Computed values

compound	symmetry	case	method	remark	result
tetragonal PdSi₃P₄	I4̄2m	(101)-oriented surface, a half layer of Pd termination above P	r²SCAN	-	E_surf 0.78 J m-2
monoclinic Ge₂P₂S₆	Pc	interstitial H	DD-RSH-CAM	-	ε(−1/+1) − Ev 1.72 eV; Ec − ε(−1/+1) 1.48 eV
HgTe₁₋ₓSₓ (x = 0.886)	F4̄3m	randomly mixed alloy	r²SCAN+rVV10	-	ΔH_mix 8.3 meV/atom; regular-solution interaction parameter 0.164 eV per shared site; density ρ 7.64 g cm⁻³; relative volume of mixing ΔV_mix/V_Vegard -0.3 %
MgCd2ZnTe4	I-4	Li on Cd's site, site 2c at 0 0.5 0.25	r²SCAN+rVV10 with HSE06 band edges	-	acceptor ionization energy (−1/0) 0.10 eV; Ec − ε(−1/0) 2.04 eV
CsHoZnTe3	Cmcm	Zr on Ho's site	HSE06	4f levels left out	ε(0/+1) − Ev 1.14 eV; donor ionization energy (0/+1) 0.93 eV; acceptor ionization energy (−1/0) 1.99 eV; Ec − ε(−1/0) 0.08 eV
rhombohedral Hf₂CN	R3̄m	(0001)-oriented surface, a half layer of N termination above Hf	r²SCAN	-	work function φ 5.04 eV
beta-gallium monoselenide	-	vacant Se site	r²SCAN+rVV10 with HSE06 band edges	-	0–0 transition energy for hole capture starting from charge state -1 1.08 eV; structural relaxation energy after a defect of charge -1 captures a hole 0.38 eV; avg. phonon energy (h⁺ capture at q = -1) 17 meV; lower bound on the electron–phonon coupling strength (Huang–Rhys S) for hole capture at defect charge -1 22.8; classical activation barrier to radiationless hole capture at a centre of charge -1 0.32 eV; vertical emission energy for radiative hole capture by the -1 state 0.70 eV
orthorhombic LiB₁₃C₂	Imma	vacant B site, Wyck. 4e, frac. coords [0, 0.25, 0.86]	r²SCAN with HSE06 band edges	further charges may be stable	E_ZPL (electron capture, initial charge 0) 2.36 eV; dFC (electron capture, initial charge state 0) 0.59 eV; mean energy of the phonons coupled to electron capture by a center of charge 0 54 meV; lower bound on the electron–phonon coupling strength (Huang–Rhys S) for electron capture at defect charge 0 10.9; classical barrier height Eb for radiationless electron capture at defect charge 0 1.32 eV; PL peak position for radiative electron capture by the 0 charge state 1.77 eV